Calculated properties

polar Pca2₁ phase of Hf0.5Zr0.5O2 with 3.12 cat.% Ba and 6.25 cat.% Ta, σ = 0, single SQS configuration, Zr15Hf14Ta2BaO64 by r²SCAN+rVV10 => effective CN of Ba 7.0, mean interatomic distance from Ba to its bonded neighbors 2.490 Å, effective CN of O 3.3, mean interatomic distance from O to its bonded neighbors 2.132 Å